Calculated properties

compound & method & remark & reaction energy (each species adsorbed separately) [eV] \\
\hline
reaction Mo(PhMe)* → Mo(cyclo[C(CH2)CHCHCHCHCH])* + H* on Mo(110) & rev-vdW-DF2 & this method puts whole depositions too far uphill & -0.74 \\
CH2C(O)NC* + O* → CHC(O)NC* + OH* on Ru(10-15) & r²SCAN+rVV10//rev-vdW-DF2 & not checked against measurements & 0.61 \\